Computed values

formula	space group	case	method	calculated HOMO-LUMO gap [eV]
Ba3Sc2Bi4	C2/m, no. 12	point defect v(Bi)^0 (6-fold site), simulation box of 27 atoms	DFT-PBEsol	0.072